formula  space group  case  theory  remark  result
Ir7Co  Fm-3m, #225  Ni_Co, 1 of 4 replaced  HSE06  -  ΔE_sub 0.54 eV
(001)-oriented perovskite SmRhO3 surface  -  5.3 Å thick film  HSE12  -  net magnetization 1.00 Bohr magnetons per atom
(010)-oriented BaPt2AsSb surface  P2_1/m, #11  9.3 Å thick film  r2SCAN  doubtful: the cells may differ in a second way, such as a distortion that only some of them made, so their differences needn't come from the stated change  surface energy γ 0.68 J/m2
AuCuSn2  P3m1, #156  Sb_Sn (site 1 of 8), 1 of 24 replaced  HSE06  -  ΔE_sub 0.20 eV